First-principles data

polar orthorhombic HfO2 (space group 29) with cation-site Al at 6.25% and compensating O vacancies on 1.56% of the O sublattice ((111) film, +1% biaxial strain, Hf30Al2O63 SQS cell, single domain, axis 1 = long axis, axis 3 ∥ P (fluorite reference)) was studied in DFT-LDA (remark: not checked against measurements), where its C11 equals 349 GPa, its C22 equals 392 GPa, its C33 equals 400 GPa, its C23 equals 134 GPa, its C13 equals 107 GPa and its C12 equals 135 GPa.

SiF2 on Co/Si-terminated CoSi2(110) was studied in rev-vdW-DF2 (remark: this method missed its lab check on binding energies), where its ΔG_ads (harmonic approximation, 200 °C, 10 Pa) equals -0.65 eV, its ΔG_ads (harmonic approximation, 300 °C, 10 Pa) equals -0.40 eV and its ΔG_ads (harmonic approximation, 400 °C, 10 Pa) equals -0.16 eV.

dissociative electron attachment to gas-phase InOF yielding F⁻ and InO was studied in r²SCAN-D4//ωB97X-D3(BJ) (remark: not checked against measurements), where its thermochemical reaction threshold ΔE(0 K) equals 0.82 eV.

Pb on Mg(0001) in pseudomorphic registry was studied in rev-vdW-DF2 (remark: the same calculation in r2SCAN+rVV10 missed its lab check on wetting; the program warned about an electronic state), where its first-layer binding energy per atom with respect to isolated gas-phase atoms (positive if bound) equals 3.13 eV.